Calculated properties

formula	space group	case	theory	shear modulus [GPa]	Young's modulus [GPa]
Nb5Si4	P4_12_12	-	DFT-r2SCAN	99	254
Li7W5O16	Cm	-	DFT-r2SCAN	62	159
TlBiTe2	R-3m	-	DFT-r2SCAN	19	47
Ca3Pt2Ga	Fd-3m	-	DFT-PBEsol	33	86
ThGeN	P2_1/m	-	DFT-r2SCAN	39	99
Gd3CoGe2	Pnma	-	DFT-r2SCAN	41	104
Y4CoSe3	P2/c	-	DFT-r2SCAN	43	106
ScNb2O6	P4_2/mnm	-	DFT-r2SCAN	91	238
BaCu2Ga3	Cmcm	-	DFT-r2SCAN	48	120
LiTmMo2O8	P2/c	no spin	DFT-r2SCAN	32.7	87.8
Ti7WAl24	P4/mmm	-	DFT-r2SCAN	102	238
fluorite-type PtAl2	Fm-3m	-	DFT-r2SCAN	44	121
Ta2NbPt3	Pmma	-	DFT-r2SCAN	125	322
NiPdGe	P4/nmm	-	DFT-r2SCAN	58	156
CsCl-type RhGa	-	-	DFT-r2SCAN	77	206
Sc2HfN3	Immm	-	DFT-r2SCAN	184	439